Calculated properties

[DFT (r2SCAN)] Rh2Ni3 (R-3m, #166): magnetic moment = 0.8 μB/atom
[DFT (PBEsol)] MoAlCu4 (C2, #5): magnetic moment = 0.0 μB/atom
[optPBE-vdW] KIrF6, film with its surfaces parallel to the (11-20) planes, thickness ≈ 8 Å, indices referred to the ordered cell, Cl substituted for the outermost F: magnetic moment = 0.2 μB/atom
[hybrid DFT (HSE06)] Co6Pd2FeNi (Amm2): magnetic moment = 1.6 μB/atom